KLiNb₂O₆ in R3 was studied in MACE-MPA-0 (machine-learned potential), where its energy of mixing from LiNbO3 and KNbO3 in the R3c structure equals 46.52 meV/atom.